First-principles data

hexagonal Li₅Ni (space group P6̄2m, no. 189), constrained to the Li₅Pd lattice
functional: TPSS
DOS near EF (about ±0.2 eV): 0.394 states/eV per atom

hexagonal Zr₃Ir₂AgAl₃ (space group P6̄2m, no. 189)
functional: r2SCAN meta-GGA
formation energy per atom: -0.76 eV/atom

rhombohedral AlSiP (space group R3m, no. 160), +1.5% equibiaxial strain in (112̄0)
functional: PBEsol0
computed direct band gap: 3.209 eV

trigonal Cd₅ZnS₄Te₂ (space group P3m1, no. 156)
functional: vdW-DF3-opt1
formation energy per atom: -0.55 eV/atom

Ta4Si2CN (space group P-3m1)
functional: DFT (PBEsol)
remark: without LO-TO splitting
maximum zone-center phonon frequency (no LO-TO splitting): 648 cm^-1

Sn4Zn2SeTe5 (space group P3m1)
functional: PET-OMat-S (machine-learned potential)
formation energy per atom: -0.28 eV/atom

tetragonal In₂Ga₃As₄Sb (space group I4̄m2, no. 119)
functional: SCAN+rVV10
formation energy per atom: -0.25 eV/atom

trigonal Ti₅CrSe₆ (space group P3̄1m, no. 162)
functional: DFT (PBEsol)
crystallographic density Dx: 6.417 g/cm3
average nearest-neighbor distance: 2.561 Å
lattice constant a: 5.871 Å
lattice parameter c: 6.634 Å
mean bond length at the Ti site for 6-fold coordination: 2.567 Å
mean bond length at the Cr site for 6-fold coordination: 2.557 Å

rhombohedral MgCd₂ZnSe₄ (space group R3m, no. 160)
functional: DFT (PBEsol)
lowest ω_opt(Γ) (< 0 if imaginary): 27.94 cm^-1

tetragonal SnSi₇ (space group P4̄m2, no. 115), +2.4% equibiaxial strain in (001)
functional: PBE0
computed direct band gap: 1.488 eV

TiTaNb2Mo4 (space group R-3m)
functional: DFT (PBEsol)
formation energy per atom: -0.13 eV/atom

tetragonal SrCaO₂ (space group P4/mmm, no. 123)
functional: HSE06 hybrid DFT
V/N: 15.6 Å^3/atom

trigonal PbCdSnSe₃ (space group P3m1, no. 156)
functional: r2SCAN meta-GGA
lowest ω_opt(Γ) (< 0 if imaginary): 40.44 cm^-1

rhombohedral AlGaSnI₆ (space group R3, no. 146), +1% [11̄00] uniaxial strain
functional: HSE06+D3(BJ)
computed direct band gap: 2.830 eV
energy difference ΔE with respect to the unstrained lattice: 0.243 meV per atom
uniaxial stress (tension positive): 0.195 GPa

orthorhombic HfPb₂GeO₈ (space group Immm, no. 71)
functional: DFT (PBEsol)
remark: doubtful: the gap is so narrow that the bands may be inverted
hole effective mass mh* harmonically averaged over directions: 1.780 m0

N4S5 (space group P21)
functional: rVV10
formation energy per atom: 0.57 eV/atom

orthorhombic silicon ditelluride (space group Ibam, no. 72), +1.5% equibiaxial strain in (001)
functional: vdW-DF-cx
energy difference ΔE with respect to the unstrained lattice: 1.669 meV per atom
mean biaxial stress (tension positive): 0.481 GPa

Ba2SnTe3 (space group P-3m1)
functional: DFT (PBEsol)
V/N: 38.3 Å^3/atom

rhombohedral Cs₄SSe (space group R3̄m, no. 166)
functional: DFT-LDA
remark: doubtful: it includes the strain energy of another functional's geometry
formation energy per atom: -1.16 eV/atom

ZnCdAs2O7 (space group Cc)
functional: MACE-MPA-0 (machine-learned potential)
V/N: 13.6 Å^3/atom

hexagonal titanium monoxide (space group P6̄m2, no. 187)
functional: r2SCAN meta-GGA
remark: without LO-TO splitting
maximum zone-center phonon frequency (no LO-TO splitting): 527 cm^-1

trigonal Hf₂ZrWN₄ (space group P3m1, no. 156)
functional: r2SCAN meta-GGA
DOS near EF (about ±0.2 eV): 0.309 states/eV per atom

trigonal NaLiTiF₆ (space group P312, no. 149)
functional: WC
formation energy per atom: -3.19 eV/atom

tetragonal Mg₃Zn₃S₄Se₂ (space group P4mm, no. 99), constrained to the Mg₃Cd₃S₄Se₂ lattice
functional: r2SCAN meta-GGA
average nearest-neighbor distance: 2.551 Å
average Zn-site bond length (6 nearest neighbors): 2.684 Å